DFT results

formula & space group & case & experiment & method & remark & result \\
\hline
Cu2CdSiSe4 & I-42m, no. 121 & - & - & GGA-PBEsol & - & C13 58.63 GPa; C33 85.84 GPa; C44 35.01 GPa; Voigt-Reuss-Hill Poisson ratio ν_VRH 0.337; polycrystalline longitudinal elastic wave velocity v_l 4.341 km/s; polycrystalline shear wave velocity 2.153 km/s \\
CsKPbF6 & P3m1, no. 156 & - & - & GGA-PBEsol & - & atomic volume 18.3 Å³/atom \\
CaCu2Si & R-3m, no. 166 & - & - & PET-MAD-S 1.6 (machine-learned potential) & - & softest optical mode frequency at q = 0 (negative if unstable) 119.5 1/cm \\
ScCuIn & P6_3/mmc, no. 194 & - & - & SCAN+rVV10 & - & density of states N(E) averaged over approximately E_F ± 0.2 eV 0.609 states/eV per atom \\
Ca4MgSe5 & R-3m, no. 166 & - & - & GGA-PBEsol & - & directionally averaged hole effective mass (harmonic mean) 0.417 m₀; G_H 34.66 GPa; Young's modulus (Voigt–Reuss–Hill average) 85.72 GPa; C11 97.01 GPa; C12 30.50 GPa \\
Al3Ga2N4P & Imm2 & - & - & PET-OMat-S (machine-learned potential) & - & B_0 145 GPa \\
NaInGeO4 & I-4, no. 82 & - & - & r²SCAN & - & CBM effective mass 0.41 m₀ \\
Zr2Co2Ag & Immm, no. 71 & -1.5% biaxial strain in the (001) plane & - & PET-OMat-S (machine-learned potential) & - & atomic volume 16.4 Å³/atom \\
GaP & P-6m2 & - & GaP (F-43m): density 4.133 g/cm³ (single crystal) & r²SCAN & - & density ρ 4.803 g/cm3; average nearest-neighbour interatomic distance 2.594 Å; lattice constant a 3.596 Å; cell parameter along the c axis 3.108 Å; shortest Ga nearest-neighbor distance 2.594 Å \\
CaMg5As4 & P-3m1 & -3% biaxial strain in the (10-10) plane & - & r²SCAN & - & strain energy per atom 13.75 meV per atom; mean in-plane stress (negative in compression) -3.464 GPa \\
Hg4Se3Te & R3m, no. 160 & - & - & r²SCAN & - & density ρ 7.813 g/cm3; average nearest-neighbour interatomic distance 2.693 Å; lattice constant a 4.443 Å; cell parameter along the c axis 43.52 Å; average nearest-neighbor distance at the 4-coordinate Hg site 2.722 Å \\
PbCdSnS3 & P3m1, no. 156 & +1.5% biaxial strain in the (0001) plane & - & MS2 & - & atomic volume 23.8 Å³/atom \\
LaAg3Si & I4mm & - & - & r2SCAN+SOC & - & formation energy -0.29 eV per atom \\
Hf3NbC2N2 & Cmmm, no. 65 & - & - & GGA-PBEsol & - & B_0 279 GPa \\
InGa2P3 & I-4m2, no. 119 & +2.4% biaxial strain in the (001) plane, other dimensions held & - & PET-OMat-S (machine-learned potential) & - & softest optical mode frequency at q = 0 (negative if unstable) 75.72 1/cm \\
ScCuSn & P6_3mc, no. 186 & - & - & HISS & - & theoretical E_gap 0.00 eV \\
BaCa3MgTe5 & Cm, no. 8 & - & - & BEEF-vdW & - & directionally averaged hole effective mass (harmonic mean) 0.375 m₀ \\
RuTaO4 & I41md & - & - & AM05 & doubtful: it includes the strain energy of another functional's geometry & formation energy -1.93 eV per atom \\
HfGe2 & Cmcm & -4.5% biaxial strain in the (010) plane & - & GGA-PBEsol & without LO-TO splitting & highest phonon wavenumber at q = 0 (without LO–TO splitting) 282 1/cm \\
Mg2Zn2STe2Se & Pm, no. 6 & - & - & GGA-PBEsol & without LO-TO splitting & highest phonon wavenumber at q = 0 (without LO–TO splitting) 318 1/cm \\
KIF2 & P6_3/mmc, no. 194 & +3% biaxial strain in the (10-10) plane & - & PET-MAD-S 1.6 (machine-learned potential) & - & atomic volume 27.0 Å³/atom \\
zincblende beryllium sulfide & - & -1% uniaxial strain along [001] & - & PET-OMat-S (machine-learned potential) & - & strain energy per atom 0.528 meV per atom; uniaxial stress σ (positive in tension) -1.177 GPa \\
Ti3VIn2 & P4/mmm, no. 123 & at 10 GPa & - & GGA-PBEsol & - & atomic volume 16.0 Å³/atom \\
magnesium telluride (MgTe) & Fm-3m, no. 225 & - & - & TM & - & relative energy E_rel (reference: R3m structure) -16.19 meV per atom \\
V2ZrN & Cmmm, no. 65 & - & - & GGA-PBEsol & without LO-TO splitting & highest phonon wavenumber at q = 0 (without LO–TO splitting) 641 1/cm \\
CsRb3N6I2 & P4, no. 75 & - & - & HSE & - & theoretical E_gap 5.10 eV \\
LuIn3GaN5 & R3m, no. 160 & - & - & HSE & - & theoretical direct band gap 1.241 eV \\
Mg2SnGeAs3P & P1, no. 1 & - & - & GGA-PBEsol & - & directionally averaged hole effective mass (harmonic mean) 0.175 m₀; G_H 24.17 GPa; Young's modulus (Voigt–Reuss–Hill average) 63.42 GPa; max. Γ phonon freq. (computed cell) 352.4 1/cm; alloy formation enthalpy from the I-4 parent compounds Mg2SnGeP4 and Mg2SnGeAs4 1.460 meV per atom; Voigt-Reuss-Hill Poisson ratio ν_VRH 0.312 \\
GaSc2AlN4 & Cm, no. 8 & - & - & MACE-MPA-0 (machine-learned potential) & - & atomic volume 10.4 Å³/atom \\
MnCo2S4 & P-1, no. 2 & - & - & r²SCAN & not the ground state; doubtful: it relaxed to a cell whose proportions differ from the given one's by over 8% & magnetic moment 0.00 μB per atom \\
Ba2TlSbO6 & I4/m, no. 87 & - & - & LDA & - & CBM effective mass 0.34 m₀ \\
CuRh2Pt & I4/mmm & - & - & r²SCAN & - & atomic volume 13.6 Å³/atom \\